Computed values

compound; symmetry; system; functional; remark; formation energy [eV/atom]
hexagonal Nb3CN2; No. 187; -; PBE; doubtful: it includes the strain energy of another functional's geometry; -0.87
tetragonal intermetallic Fe6NiPt; No. 123; 2/2 superlattice; PET-OMat-S (machine-learned potential); doubtful: it relaxed to a cell whose proportions differ from the given one's by over 8%; -0.02
gallium monosulfide; -; free-standing 2D crystal; PET-MAD-S 1.6+D3(BJ) (machine-learned potential); -; -0.79
La3Lu; Imm2; -; r2SCAN; -; 0.04
TiPt2NiSi4; Pm; -; MACE-MPA-0 (machine-learned potential); -; -0.58
monoclinic Ag2CuAuPd2Sn2; No. 6; 2/2 superlattice; MACE-MPA-0 (machine-learned potential); -; -0.18
BaSrHf2O6; Fm-3m; -; r2SCAN; -; -3.73
ZnHfO3; R-3c; -; MACE-MPA-0 (machine-learned potential); -; -2.80